{"compound": "hexagonal ReW₂C₃", "space_group": "P-6m2", "method": "DFT (r2SCAN)", "bulk modulus K [GPa]": 415}
{"compound": "orthorhombic NbP₂", "space_group": "Cmc2₁", "method": "DFT (r2SCAN)", "bulk modulus K [GPa]": 149}
{"compound": "rhombohedral VAlMg₂O₆", "space_group": "R3", "method": "DFT (r2SCAN)", "bulk modulus K [GPa]": 178}
{"compound": "monoclinic In₅YAs₆", "space_group": "Cm", "method": "DFT (r2SCAN)", "bulk modulus K [GPa]": 56}
{"compound": "tetragonal ZrGeAs", "space_group": "P4/nmm", "method": "DFT (r2SCAN)", "bulk modulus K [GPa]": 118}
{"compound": "orthorhombic ZnSc₂B₆", "space_group": "Pbam", "method": "DFT (r2SCAN)", "bulk modulus K [GPa]": 190}
{"compound": "monoclinic Zr₆N₅", "space_group": "C2/m", "method": "DFT (r2SCAN)", "bulk modulus K [GPa]": 226}
{"compound": "rhombohedral CdPb₂GeTe₄", "space_group": "R-3m", "method": "r2SCAN+rVV10", "bulk modulus K [GPa]": 50}
{"compound": "monoclinic AgLiSb₂Se₄", "space_group": "P2₁/m", "method": "DFT (r2SCAN)", "bulk modulus K [GPa]": 28}
{"compound": "orthorhombic V₃Ni₂CuCa₂O₁₂", "space_group": "Iba2", "method": "r2SCAN+U", "bulk modulus K [GPa]": 107}
{"compound": "Mn3FeNi6", "space_group": "Cm", "method": "DFT (r2SCAN)", "bulk modulus K [GPa]": 172}
{"compound": "monoclinic Hf₆Sc₈ZnN₁₅", "space_group": "C2/m", "method": "DFT-PBEsol", "bulk modulus K [GPa]": 237}
{"compound": "Pb2Hf7O16", "space_group": "R-3", "method": "DFT (r2SCAN)", "bulk modulus K [GPa]": 198}
{"compound": "tetragonal Co₂ErB₂", "space_group": "I4/mmm", "method": "DFT (r2SCAN)", "bulk modulus K [GPa]": 157}
{"compound": "Na3B4C4", "space_group": "P-6m2", "method": "DFT (r2SCAN)", "bulk modulus K [GPa]": 130}
{"compound": "Sc20Zr7N26", "space_group": "R-3m", "method": "DFT (r2SCAN)", "bulk modulus K [GPa]": 218}